Calculated properties

Q: What does HSE give for Cd3 H4 O5 in P-3m1?
A: The calculated minimum direct band gap is 2.43 eV.